DFT results

FeB in P$\bar{6}$m2 was studied in DFT-PBEsol, where its lowest optical-branch frequency at the BZ center (negative for an imaginary mode) equals 580.3 cm-1.
Within PBEsol+D3(BJ), Al$_5$InAs$_6$ in P$\bar{3}$1m is found to have an enthalpy of formation of -0.20 eV/atom.